Computed values

| Formula | Symmetry | Case | Theory | Remark | Result |
|---|---|---|---|---|---|
| Al-doped 3C-SiC (F-43m) with 3.7% of the Si sites substituted (1.8×10²¹ cm⁻³) | - | periodically repeated neutral dopants, lattice constants fixed at the undoped r2SCAN values, no SOC | LAK on r²SCAN geometries | the same calculation in HSE06 missed its lab check | calculated change in the band gap on doping (between the host-like band edges) -0.054 eV |
| reaction Al(CH3)2(Cp)* → Al(CH3)2* + (Cp)* on Al-terminated θ-CuAl2(001) | - | - | harmonic transition-state theory on r²SCAN+rVV10//rev-vdW-DF2 | the same calculation in rev-vdW-DF2 missed its lab check on barriers; DFT didn't follow the whole path | log10 of the forward rate constant in s⁻¹ (200 °C) 10.0; log10 of the forward rate constant in s⁻¹ (300 °C) 10.5; log10 of the forward rate constant in s⁻¹ (400 °C) 10.8; log10 of the backward rate constant in s⁻¹ (300 °C, per site at unit coverages) 7.4; log10 of the reaction probability per collision from the gas (300 °C) 0.0 |
| unmodified tungsten (110) | - | ordered monolayer of the alkyne C20H38 (R-C≡CH → RCC* + ½ H2, R = octadecyl), coverage 3.54 molecules nm⁻², 1 per surface cell | rev-vdW-DF2 | this kind of calculation missed its lab check; such changes were mostly too negative | change in work function on coating -1.08 eV |
| gas-phase reaction RuO4 + SiH3NHSiH3 → RuO3(N(SiH3)2)(OH) | - | second reactant: a molecular model of an imide bridge; surface modeled: silicon nitride | transition-state theory with Eckart tunneling on ωB97M-V//ωB97X-D3(BJ) | not checked against measurements; spin-contaminated; part of the path wasn't followed, so the barrier may be higher | log10 of the rate constant in cm³ molecule⁻¹ s⁻¹ (100 °C, high-pressure limit) -33.9; log10 of the rate constant in cm³ molecule⁻¹ s⁻¹ (200 °C, high-pressure limit) -29.8; log10 of the rate constant in cm³ molecule⁻¹ s⁻¹ (300 °C, high-pressure limit) -27.1; log10 of the rate constant in cm³ molecule⁻¹ s⁻¹ (400 °C, high-pressure limit) -25.2 |
| niobium nickel phosphide (Nb$_5$Ni$_4$P$_4$) | I4/m, tetragonal | r²SCAN geometry | LAK | - | ballistic conductance per area (across the (001) plane) 0.346 ×10¹⁵ S/m²; ballistic conductance per area (across the (100) plane) 0.307 ×10¹⁵ S/m²; ballistic conductance per area (across the (110) plane) 0.311 ×10¹⁵ S/m²; ballistic conductance per area (across the (101) plane) 0.340 ×10¹⁵ S/m²; ballistic conductance per area (across the (111) plane) 0.335 ×10¹⁵ S/m² |
| gas-phase formation of Ta(SiH$_3$)(CH$_3$)$_3$Cl and HCl from Ta(CH$_3$)$_3$Cl$_2$ and SiH$_4$ by silylation | - | - | ωB97M-V//ωB97X-D3(BJ) | - | Eckart tunneling factor at the highest transition state (100 °C) 1; Eckart tunneling factor at the highest transition state (200 °C) 1; Eckart tunneling factor at the highest transition state (300 °C) 1; Eckart tunneling factor at the highest transition state (400 °C) 1 |
| α-quartz SiO2(0001) with 9.7 F per nm² | - | etch step (*O)2SiF2 + FNO(g) → (*O)SiF3 + *ONO (FNO breaking the Si-O back bond), 1.44 nm² cell | transition-state theory on HSE06-D3(BJ)//r²SCAN+rVV10 with a ωB97M-V cluster correction | r2SCAN+rVV10 missed its lab check on barriers; a lower path may exist | log10 of the rate of crossing the barrier in s⁻¹ (from the gas at 1 Torr, per free site, 25 °C) -11.9; log10 of the rate of crossing the barrier in s⁻¹ (from the gas at 1 Torr, per free site, 250 °C) -6.6; log10 of the rate of crossing the barrier in s⁻¹ (from the gas at 1 Torr, per free site, 600 °C) -3.6; log10 of the rate constant of crossing the barrier in s⁻¹ (from the adsorbed state, 25 °C) -3.4 |
| surface reaction MoO$_2$F$_2$* + B* ⟶ MoO$_2$F* + BF* on the Mo(110) slab | - | - | harmonic transition-state theory on RPBE//rev-vdW-DF2 | the barrier may be too low, as DFT didn't follow the whole path; a lower minimum lies just before the saddle | log10 of the forward rate constant in s⁻¹ (200 °C, per site at unit coverages) 7.8; log10 of the forward rate constant in s⁻¹ (300 °C, per site at unit coverages) 8.7; log10 of the forward rate constant in s⁻¹ (400 °C, per site at unit coverages) 9.3 |